{"compound": "clean ruthenium (0001) surface", "system": "reaction Ta(NMe2)5 → Ta(NMe2)4* + NMe2* (Ta(NMe2)5 = pentakis(dimethylamido)tantalum) at a full inhibitor layer of acetylacetone (enol) (bound by Hacac → C5H7O2* + ½ H2; 2.5 per nm²), less one molecule per cell,, A = 1.57 nm² per cell", "method": "r2SCAN+rVV10", "q_Bader of the reacting Ru atom at the transition state [e]": 0.12, "q_Bader of the reacting Ta atom at the transition state [e]": 2.53, "q_Bader of the reacting N atom at the transition state [e]": -1.09}